First-principles data

| compound | system | method | remark | one-third of the trace of the ¹H hyperfine tensor [MHz] | smallest-magnitude eigenvalue of the ¹H hyperfine matrix [MHz] | A$_{mid}$(¹H) (hyperfine principal value of intermediate magnitude) [MHz] | largest-magnitude eigenvalue of the ¹H hyperfine matrix [MHz] |
|---|---|---|---|---|---|---|---|
| InGaZnO$_4$ (amorphous, low density, 5.24 g/cm³) | H atom (neighbours Zn at 1.56 Å (which has 2 O), Zn at 1.99 Å (4 O); nearest O at 2.50 and 2.64 Å) at an O vacancy with one H 2.5 Å away (charge 0; as H on metal; the missing O was bonded to 1 Ga and 2 Zn; the metals nearest to the vacant site are Ga at 1.7 Å, Zn at 1.8 Å, Zn at 2.2 Å, Ga at 3.5 Å and Zn at 3.6 Å) | LAK on r2SCAN geometries | not checked against measurements; a learned potential made the glass; this form is never the stable one in HSE06 | 75.4 | 73.3 | 73.7 | 79.3 |
| amorphous gallium zinc oxide with an atomic Ga:Zn ratio of 5:1 | H atom (neighbours Ga at 1.69 Å (which has 3 O), Ga at 1.78 Å (4 O), Ga at 2.10 Å (3 O); nearest O at 2.46 and 2.48 Å) at an O vacancy holding one H (charge 0; as H on metal; the missing O was bonded to 3 Ga; nearest metals Ga at 1.6 Å, Ga at 1.7 Å, Ga at 2.3 Å, Ga at 3.3 Å and Ga at 3.4 Å) | r²SCAN | not checked against measurements; a learned potential made the glass; this form is never the stable one in HSE06 | 281 | 272 | 273 | 299 |
| amorphous indium gallium zinc oxide with an atomic ratio of In:Ga:Zn = 1:4:1 | H atom (neighbours In at 1.83 Å (which has 5 O); nearest O at 2.69 and 2.75 Å) at an O vacancy holding one H (charge 0; as H on metal; the missing O was bonded to 1 In, 1 Ga and 1 Zn; nearest metals Zn at 2.3 Å, Ga at 2.4 Å, In at 2.6 Å, Ga at 2.9 Å and Zn at 3.1 Å) | LAK on r2SCAN geometries | not checked against measurements; a learned potential made the glass; this form is never the stable one in HSE06 | 13.1 | 11.6 | 11.8 | 15.8 |